Computed values

Q: What does r2SCAN on HSE06 geometries give for scandium incorporated on the indium sublattice (Sc_In) in bixbyite In₂O₃ (charge +1, spin 1/2, on the In site with 6 O at a mean 2.19 Å, about C1 symmetry, nucleus: In with 6 O at 2.14 to 2.35 Å, 2.35 Å from the atom with the most spin, mean of 2 alike)?
A: The CQ(¹¹⁵In) is 165 MHz and the net unpaired spin inside the atomic Voronoi polyhedron is -0.002 electrons.

Task: estimate the r2SCAN on HSE06 geometries result for a tungsten–vacancy defect pair (W_In–V_Ga) in ZnGaInO₄ (space group P2/m) (Ga and Zn ordered in rows, charge +1, spin 1/2, on the In site with 6 O at a mean 2.19 Å, about C1 symmetry, nucleus: In with 6 O at 2.14 to 2.21 Å, 4.85 Å from the atom with the most spin) (remark: not fully relaxed).
Answer: CQ(¹¹⁵In) 198 MHz and net unpaired spin inside the atomic Voronoi polyhedron 0.000 electrons

Task: estimate the PBEsol on HSE06 geometries result for an indium–vacancy defect pair (In_Zn–V_Zn) in ZnO (charge 0, spin 1/2, about C1 symmetry, nucleus: In with 4 O at 1.98 to 2.16 Å, part of the defect, 4.56 Å from the atom with the most spin).
Answer: CQ(¹¹⁵In) 243 MHz and net unpaired spin inside the atomic Voronoi polyhedron 0.000 electrons